At the r2SCAN level, MoSi (Cmcm) (remark: metallic, and in good metals electrons carry most of the heat) shows an electronic thermal conductivity by Wiedemann Franz at 300 K of 35 W/(m K), a bulk over shear modulus of 1.82, a longitudinal sound speed of 7.29 km/s, a transverse sound speed of 4.11 km/s, a mean sound speed of 4.57 km/s, a Debye temperature of 564 K and a minimum lattice thermal conductivity of 1.5 W/(m K). At the r2SCAN level, LaAgAl6 (No. 123) (remark: metallic, and in good metals electrons carry most of the heat) shows an electronic thermal conductivity by Wiedemann Franz at 300 K of 28 W/(m K), a bulk over shear modulus of 2.02, a longitudinal sound speed of 5.56 km/s, a transverse sound speed of 3.04 km/s, a mean sound speed of 3.39 km/s, a Debye temperature of 369 K and a minimum lattice thermal conductivity of 0.87 W/(m K). At the r2SCAN level, LaNiZn (P-62m) (remark: metallic, and in good metals electrons carry most of the heat) shows an electronic thermal conductivity by Wiedemann Franz at 300 K of 9.9 W/(m K), a bulk over shear modulus of 3.16, a longitudinal sound speed of 3.78 km/s, a transverse sound speed of 1.78 km/s, a mean sound speed of 2.00 km/s, a Debye temperature of 221 K and a minimum lattice thermal conductivity of 0.56 W/(m K). According to r2SCAN, V3Mo2 (No. 166) (remark: metallic, and in good metals electrons carry most of the heat) has an electronic thermal conductivity by Wiedemann Franz at 300 K of 53 W/(m K), a bulk over shear modulus of 3.19, a longitudinal sound speed of 6.27 km/s, a transverse sound speed of 2.95 km/s, a mean sound speed of 3.31 km/s, a Debye temperature of 408 K and a minimum lattice thermal conductivity of 1.2 W/(m K).